Within r2SCAN+rVV10, C3N (space group Cmmm, orthorhombic) is found to have a lattice constant a of 4.255 Å, a b lattice parameter of 7.367 Å, a c of 6.253 Å, a D_calc of 1.696 g/cm^3 and a mean NN distance of 1.340 Å. In experiments on CdO (Fm-3m), the bulk modulus is 148 GPa (monteponite, isothermal). CdO (space group Fm-3m) was studied in rev-vdW-DF2, where its compression modulus equals 136 GPa.